the reaction MoOCl2* → MoCl2* + O* on Si-terminated tetragonal MoSi2(112)
functional: rev-vdW-DF2
remark: this method missed its lab check
activation energy (Ea) relative to the adsorbed reactant state: 0.26 eV

gas-phase reaction BMe3 + H2S → BMe2(SH) + CH4
functional: ωB97M-V//PBE0-D3(BJ)
remark: not checked against measurements; the barrier from the reactants' complex may be much higher
apparent enthalpy barrier of the single step at 298 K, relative to infinitely separated reactants: 95.3 kJ/mol
activation Gibbs energy ΔG‡ at 298 K and 1 bar for a single step, with separated reactants as the zero of energy: 145 kJ/mol
activation Gibbs energy ΔG‡ at 500 K and 1 bar for a single step, with separated reactants as the zero of energy: 177 kJ/mol
activation Gibbs energy ΔG‡ at 700 K and 1 bar for a single step, with separated reactants as the zero of energy: 207 kJ/mol

interstitial O in amorphous In-Ga-Zn oxide (In:Ga:Zn = 5:1:6), at a site where it rests at charge 0 as a peroxide ion, with O bonded to In at 2.17 Å, Zn at 2.21 Å, In at 2.55 Å, and O bonded to In at 2.13 Å, In at 2.38 Å, In at 2.41 Å
functional: r2SCAN meta-GGA
remark: a learned potential made the glass; not checked against measurements, and a related check on crystals missed; a single hole may be bound too weakly; one site in one model
trap depth Ec − Et (−/0): 0.41 eV
trap level Et − Ev (−/0): 0.56 eV

O vacancy in a-InGaZnO₄ (quench rate 3 K/ps), number of atoms: 168, sample index: 2
functional: HISS
remark: a learned potential made the glass; not checked against measurements
E_CBM − ε(+2/0), each charge state in its own ground-state site: -0.08 eV

the reaction CCHC* → CHC* + C* on Ir(111)
functional: optB88-vdW//rev-vdW-DF2
remark: the same calculation in rev-vdW-DF2 missed its lab check
activation energy (Ea) relative to the adsorbed reactant state: 1.19 eV

m-zirconium(IV) oxide, Cl_O–Oᵢ pair, charge state -1, at the O site coordinated by 3 Zr at 2.05–2.16 Å
functional: r2SCAN meta-GGA
Q_Zr (Bader, single atom at r = 3.3 Å from the defect centre): 2.66 e
Q_Zr (Bader, single atom at r = 3.8 Å from the defect centre): 2.64 e
Q_O (Bader, single atom at r = 3.8 Å from the defect centre): -1.35 e
Q_O (Bader, single atom at r = 3.9 Å from the defect centre): -1.29 e
Q_O (Bader, single atom at r = 4.9 Å from the defect centre): -1.34 e
Q_O (Bader, single atom at r = 5.6 Å from the defect centre): -1.28 e

H-transfer step from adsorbed CH₃C(O)CHCHCHCH to the Rh(211) surface, CH₃C(O)CHCHCHCH* → CH₃C(O)CHCHCHC* + H*
functional: rev-vdW-DF2
dTS(C-H), breaking bond: 1.38 Å
imaginary frequency of the transition state (magnitude, rigid slab): 249 cm⁻¹
total net Bader charge of the adsorbed species in the TS geometry: -0.76 e
ZPE(TS) − ZPE(reactant state): -0.16 eV

amorphous SiO2 with 4.1 OH per nm², reaction OH* + OctSH → C8H17S* + H2O (OctSH = 1-octanethiol), 2.90 nm² cell, gas at 10 Pa
functional: transition-state theory on optB88-vdW//r²SCAN+rVV10
remark: r2SCAN+rVV10 missed its lab check on sticking probabilities; one patch of a glass that a learned potential made; the slab has a lower form
log10 of the net turnover frequency in s⁻¹ at 150 °C, neglecting competing reactions: -8.7
log10 of the net turnover frequency in s⁻¹ at 250 °C, neglecting competing reactions: -7.3
log10 of the net turnover frequency in s⁻¹ at 350 °C, neglecting competing reactions: -6.6
log10 of the net turnover frequency in s⁻¹ at 450 °C, neglecting competing reactions: -6.1

the aqueous cleavage of the Si-Si bond of SiH(SiH3)2-SiH3 (a cluster model of silicon) by HF2⁻ with NH4⁺, 3 further explicit waters, etchant at 1 mol/L, its parts already together, associative path
functional: B3LYP-D4/C-PCM
remark: this method missed its lab check
free energy rise between the two structures that determine the ωB97M-V barrier (25 °C): 142.3 kJ/mol

pristine W(110) after an uptake of 10.6 Cl atoms nm⁻², recoil ejection of Cl from the surface, 3.765 eV primary knock-on atom Cl in the topmost position, 1 Cl–W bond to the slab, directed along the normal toward vacuum, 0.85 nm² cell, 0 K, one simulation
functional: r²SCAN molecular dynamics
remark: the fragment may still share charge with the slab where its flight was stopped
potential energy gain after 13.37 fs: 0.72 eV
potential energy gain after 25.01 fs: 1.40 eV
potential energy gain after 41.28 fs: 2.04 eV
potential energy gain after 57.19 fs: 2.41 eV
potential energy gain after 79.39 fs: 2.68 eV
potential energy gain after 104.7 fs: 2.82 eV

carbon (C) (space group Fd3̄m), relaxed [111] tensile loading at a fixed hydrostatic pressure of −2 GPa, stress and strain measured from equilibrium at that pressure
functional: r2SCAN meta-GGA
dilatation at 13.8% applied strain in tension: 12.6 %
dilatation at 15% applied strain in tension: 13.2 %

amorphous phase of In-Ga-Zn-O with 1:1:4 cation stoichiometry, O atom (bonded to 3 In and 1 Zn at 2.06 to 2.33 Å), quenched structure 2, no defects
functional: r²SCAN with semicore states
remark: such values missed their lab check; a learned potential made the glass
oxygen-17 quadrupolar coupling C_Q: -2.43 MHz

Ru(acetylacetonate)3 adsorbate on the Ru(0001) slab, acac: acetylacetonate
functional: RPBE//rev-vdW-DF2
remark: the same calculation in rev-vdW-DF2 missed its lab check; an adsorbed state has a lower form, perhaps behind a barrier
binding energy to the surface (negative if bound): 1.05 eV
reaction energy to form it from solid ruthenium and gaseous CH₄, H₂O and H₂: 21.02 eV

the Σ73 (1 1 12)[1-10] symmetric tilt grain boundary in bcc Ta
functional: r2SCAN meta-GGA
remark: not checked against measurements
Griffith work of fracture to the crystal's plain, relaxed surfaces: 4.63 J m-2
bulk W_sep on the GB planes: 5.59 J m-2

wurtzite GaN with Lu on 33.3% of the cation sites, (0001) film at -2% biaxial strain, one quasi-random Ga32Lu16N48 cell
functional: r²SCAN+rVV10
remark: not checked against measurements
stiffened longitudinal acoustic velocity along c: 5.94 km s⁻¹

the reaction H2O* → OH* + H* on Si-terminated CoSi2(111)
functional: rev-vdW-DF2
remark: this method missed its lab check
activation energy (Ea) relative to the adsorbed reactant state: 0.38 eV
transition-state energy relative to the gas-phase reactant: 0.03 eV

reaction CuCl* → Cu* + Cl* on Al-terminated θ-CuAl2(001) precovered with 3.4 CH3CH(CH2)CH3 per nm², 1.46 nm² surface supercell
functional: r²SCAN+rVV10//rev-vdW-DF2
remark: the same calculation in rev-vdW-DF2 missed its lab check on clean surfaces' barriers; the surface itself rearranges; the layer rearranges into a higher form than its reference, and a lower one may exist; no saddle, as the path falls straight to the products
Ea along the proposed path (from the adsorbed reactant): 0.13 eV
E_max(proposed path) − E(separately adsorbed products): 0.74 eV
apparent activation energy along the proposed path, relative to the reactant in the gas phase: -3.52 eV

aqueous [In(H₂PO₄)(H₂O)₅]²⁺ ion, octahedral, singlet, ligand bound by 1 phosphoryl O, protonated at phosphoryl O ×2; ligand, in any protonation state: phosphate
functional: ωB97M-V/SMD//B3LYP-D4 with no outer waters
IAO net charge q(In): 1.71 e
H₂PO₄ ligand charge (IAO): -0.60 e
mean IAO partial charge on the H₂O ligands: 0.18 e
net atomic charge of the most positive H from IAO population analysis: 0.449 e

cubic boron nitride, Va_N defect, charge +1, atom: B with 3 N at 1.52 Å, 1.7 Å from the defect
functional: HSE06 ΔSCF on r²SCAN geometries
remark: such values missed their lab check, which had only other elements
B 1s core-level shift relative to the perfect crystal: 0.34 eV

a (110) superlattice of perovskite SrTiO3 and BaTiO3, 2 and 2 cation planes in turn, stress-free, space group Pc, pseudocubic axes a ≤ b
functional: PBEsol on r²SCAN+rVV10 geometries
remark: not checked against measurements
average strontium Born charge along a: 2.60 e
avg. Sr Born effective charge (BEC, bb component): 2.60 e
Born effective charge along c averaged over all Sr ions: 2.55 e
average barium Born charge along a: 2.76 e
avg. Ba Born effective charge (BEC, bb component): 2.76 e
Born effective charge along c averaged over all Ba ions: 2.79 e

an isolated pair of neutral Se atoms, lowest electronic state found, head-on collision, by centre-of-mass energy
functional: scalar-relativistic PBE0
remark: not checked against measurements
classical turning point at 1000 eV: 0.608 Å
classical turning point at 3000 eV: 0.423 Å

C54-TiSi₂(001)/B (6.8 nm⁻²)/C54-TiSi₂(001) junction, layers listed bottom to top, close-packed rows aligned, a < b < c setting
functional: r2SCAN meta-GGA
remark: this method missed its lab check; an idealized interface; the parted faces rebuild; a lower structure may exist
interface-stack work of separation, weakest plane: 3.19 J m-2

4H-carborundum, N_C–Oᵢ pair, 4H polytype, charge 0, spin 1/2, on the quasi-cubic site of C, about Cs symmetry, nucleus: Si with 1 O at 1.62 Å, 2 C at 1.85 Å and 1 N at 1.95 Å, with the most spin
functional: r²SCAN on HSE06 geometries
remark: this charge is never the stable one
Voronoi spin population of the atom: 0.283 electrons

MnP-type palladium monosilicide
functional: r²SCAN+SOC
remark: not checked against measurements
ballistic conductance per unit area across the (111) plane: 0.545 ×10¹⁵ S/m²
average Sharvin conductance per unit area over all plane orientations: 0.540 ×10¹⁵ S/m²